Simulation summary

Formula; Space group; System; Theory; Mean V–neighbor distance (7 nearest neighbors) [Å]
VCrB2; Amm2; 3 + 3 superlattice; r2SCAN; 2.222